DFT results

Crystal & Symmetry & Method & Remark & ΔH_f [eV per atom] \\
\hline
LaCN2F & Cmcm & HSE06 & doubtful: it includes the strain energy of another functional's geometry & -1.78 \\